Calculated properties

Formula  Symmetry  System  Method  Remark  Result
TiSi2  Cmcm, no. 63  Ga interstitial migration, setting with a shortest and b longest  RPBE on r2SCAN geometries  not checked against measurements  migration barrier (along [100]) 1.03 eV; migration barrier (within the (010) plane) 1.12 eV; migration barrier (in all three dimensions) 1.99 eV; solution energy at the highest saddle (against bulk Ga) 5.16 eV; energy of the true interstitial above the lowest form, where it takes a host atom's site 0.43 eV; migration barrier as a true interstitial, never resting on a host atom's site 1.73 eV
hcp Ru (20-21)[1-210] symmetric tilt grain boundary containing Mg  -  lowest-energy site, one solute atom per 0.72 nm²  r2SCAN  -  shortest Mg-Ru distance from the solute 2.72 Å; Bader charge of the Mg solute 1.59 e; Voronoi volume of the Mg solute 15.4 Å³
homogeneous gas-phase protolytic reaction between NbCl4F and HF producing NbCl3F2 and HCl  -  -  transition-state theory with Eckart tunneling on CCSD(T)//ωB97X-D3(BJ)  the same calculation in ωB97M-V missed its lab check on rates; its basis overbinds saddles with such heavy atoms, so the barrier is probably too low  log10 of the rate constant in cm³ molecule⁻¹ s⁻¹ (100 °C, high-pressure limit) -14.2; log10 of the rate constant in cm³ molecule⁻¹ s⁻¹ (200 °C, high-pressure limit) -13.9; log10 of the rate constant in cm³ molecule⁻¹ s⁻¹ (300 °C, high-pressure limit) -13.6; log10 of the rate constant in cm³ molecule⁻¹ s⁻¹ (400 °C, high-pressure limit) -13.5
nitrided SiO2 on the polar faces of 4H-SiC  -  N atom (bonded to 3 Si at 1.80 to 1.81 Å; 3.2 Å from the defect's centre; 1.0 Å into the 4H-SiC from the interface at the C face (000-1) of 4H-SiC) at interstitial H (charge -1; 0.2 Å into the amorphous SiO2 from the interface at the C face (000-1) of 4H-SiC) in a stack  HSE06  one small model of the interface; atoms move off their sites  intrinsic-atomic-orbital (IAO) charge of N (ground state) -1.03 e
Ta  P4_2/mnm, no. 136  C interstitial migration  PBEsol on rescaled r2SCAN geometries  the same calculation in r2SCAN missed its lab check on diffusivities  migration barrier for diffusion in three dimensions (without zero-point energy) 1.06 eV; migration barrier for diffusion in three dimensions (with zero-point energy from r2SCAN) 1.04 eV
Nb3Al  Pm-3n, no. 223  free-standing (111) nanofilm (thickness 0.49 nm), 7 atomic layers thick, Al-terminated top and bottom, current in the [1-21] direction at 300 K  PBEsol + non-self-consistent spin-orbit coupling on rescaled r2SCAN geometries  not checked against measurements; very sensitive to the Fermi level  ballistic conductance per width 2.72 G₀/nm; ballistic conductance per cross-sectional area 0.436 ×10¹⁵ S/m²; ratio to the bulk's ballistic conductance per area 0.463; ratio to the bulk's conductivity (at the same constant relaxation time) 0.414
O-decorated V_N near the interface between Al2SiO5 and GaN(0001)  -  Ga-face GaN(0001)/Al2SiO5, interface no. 1, 1.5 Å on the GaN side  HSE06  one site in one model  net spin moment (charge state -1) 0.00 μB; length of the O atom's shortest bond, to Ga (charge state -1) 1.837 Å; intrinsic atomic orbital (IAO) charge of the O atom (charge state -1) -0.77 e
C-type Y2O3  -  Zn replacing Y, Y site with O coordination number 6 and average bond distance 2.28 Å, supercell moment 0 μB for charge -1, 1 μB for charge -2  r2SCAN  it has rearranged away from the named sites; one charge is never the lowest (negative U); one charge would lose its carrier to a band; from an extrapolated curve; such values missed their lab check  relaxation energy (charge -2, from the geometry of charge -1) 1.80 eV
second transition state in the aqueous cleavage of the Si-O bond of Si-OH at a bridgehead of the cage Si(OSiH2O)3SiH (a cluster model of SiO2) by OH⁻  -  3 further explicit waters, etchant at 1 mol/L, associative path; at this point: Si-O breaks  B3LYP-D4/C-PCM  -  Si-O distance (bond to the leaving group) 2.545 Å; magnitude of the imaginary frequency 149 cm-1
adsorbate-free Rh(111)  -  Cl atom (in Cl4Ta; bonded to Ta) of the adsorbed product of the step TaCl5 → TaCl4* + Cl*, surface coverage 1.01 nm⁻²  r2SCAN ΔSCF on r2SCAN+rVV10 geometries  not checked against measurements; the product may have lower forms  core-level Cl 2p3/2 binding-energy shift (relative to Cl bonded to Ta in gaseous TaCl5, a mean over 5 such atoms, after adding the adsorbate-free surface's work function) -2.46 eV; initial-state part of the Cl 2p3/2 shift (relative to Cl bonded to Ta in gaseous TaCl5, a mean over 5 such atoms, after adding the adsorbate-free surface's work function) -0.47 eV; final-state (screening) part of the Cl 2p3/2 shift (relative to Cl bonded to Ta in gaseous TaCl5, a mean over 5 such atoms, after adding the adsorbate-free surface's work function) -1.99 eV
reaction NH3* + I* → NH2* + HI* on Al/Cu-terminated η2-CuAl(001) (axes b < c < a)  -  -  harmonic transition-state theory on rev-vdW-DF2  this method missed its lab check on barriers; a lower minimum lies just before the saddle  log10 of the forward rate constant in s⁻¹ (200 °C, per site at unit coverages) -5.4; log10 of the forward rate constant in s⁻¹ (300 °C, per site at unit coverages) -2.0; log10 of the forward rate constant in s⁻¹ (400 °C, per site at unit coverages) 0.4
beryllium and germanium co-doped AlN, hexagonal BN-like polymorph with planarity enforced, 16.7% and 16.7% of cation sites respectively  -  0 GPa, Al32Be8Ge8N48 quasirandom supercell, single configuration  HSE06 on r2SCAN+rVV10 geometries  not checked against measurements  energy relative to the wurtzite phase 323.8 meV per formula unit
amorphous indium-zinc oxide (5:1 In:Zn)  -  O atom (neighbours In at 2.07 Å (which has 5 O), In at 2.09 Å (5 O), In at 2.12 Å (5 O)), melt-quench model no. 7, without defects, 1 eV smearing, energy calibration from the experimental ZnO peak position  LAK with a full core hole on r2SCAN geometries  not checked against measurements; a learned potential made the glass  peak cross-section of the O K-edge absorption (1st of 3 peaks) 0.74 Mb; peak cross-section of the O K-edge absorption (2nd of 3 peaks) 0.85 Mb; peak cross-section of the O K-edge absorption (3rd of 3 peaks) 0.91 Mb
amorphous Si2N2O with 1.7 NH2, 3.4 OH and 3.4 NH per 100 Å²  -  recoil ejection of H from the surface, primary knock-on atom H, 1.06 Å deeper than the outermost atom, 1 H–O bond to the slab, directed along the normal toward vacuum, 1.18 nm² cell, 0 K  r2SCAN molecular dynamics  not checked against measurements; a weaker kick sends it skimming sideways, and might free it in the end; a learned potential made the glass  threshold recoil energy 7.18 eV; ratio of the threshold recoil energy to the frozen-atom removal energy 1.34
(101)-oriented alpha-cristobalite SiO2 with 4.9 Q3 Si-OH surface sites per nm²  -  band of the Si-O stretch of OH bonded to Si (mixed with the bend of CH bonded to two C and Hf; the lower in wavenumber of 2 such; 2 modes per cell) at the reacting site after the step O-H* + HfCp(NMe2)3 → O-Hf(C5H5)(NMe2)2* + HNMe2, A_cell = 1.6 nm²  rev-vdW-DF2  such values missed their lab check in r2SCAN+rVV10; the product may have lower forms  harmonic wavenumber (intensity-weighted mean) 882 cm-1
polar o-HfO2 co-doped on the cation sublattice with La (6.25%) and Ta (6.25%)  -  film constrained in plane to the (001) net of the polar phase, biaxially strained by +2%, own lowest-energy orientation, alloy modeled by one Hf28La2Ta2O64 SQS  r2SCAN+rVV10  -  mean Bader charge of La 2.15 e; mean Bader charge of Hf 2.73 e; mean Bader charge of Ta 3.03 e; mean Bader charge of O -1.36 e